DFT results

crystal, case, method, remark, Bader charge on the attacked Sn atom [e], Bader charge of the leaving oxygen [e], net Bader charge on the reacting molecule's O [e], partial charge (Bader) on the transferred H [e]
SnO2 in non-crystalline form, "reaction Sn-O + H2O → Sn-OH + H-O of one molecule with one Sn-O bond, pre-reactive complex, one site selected for low ETS: d(Sn–O) = 2.05 Å, CN(attacked Sn) = 5 O, CN(leaving O) = 3 Sn, angles to the bond 106° and 126°", r2SCAN+rVV10, a learned potential made the glass; other bonds change too, 2.52, -1.28, -1.32, 0.67